Simulation summary

formula & symmetry & case & functional & remark & result \\
\hline
CsO & Immm & - & r2SCAN & - & longest distance from O to its first shell of neighbours 1.511 Å \\
SiO$_{2}$ & Cc & at 3 GPa & r2SCAN & - & longest distance from O to its first shell of neighbours 1.620 Å; change in volume -10.98 % \\
cristobalite-type BPO$_{4}$ & - & +0.5% biaxial strain in the (001) plane & r2SCAN & doubtful & longest distance from O to its first shell of neighbours 1.527 Å \\